DFT results

cesium sodium plutonium oxide (CsNaPuO3) (P21/m)
functional: DFT (r2SCAN)
effective mass of holes in the b direction: 0.83 mₑ

CaAs2O6 (C2/c)
functional: DFT (r2SCAN)
valence-band hole effective mass at an angle of 2° to a: 0.90 mₑ
effective hole mass along a direction tilted 2° from the normal to the a–b plane: 2.4 mₑ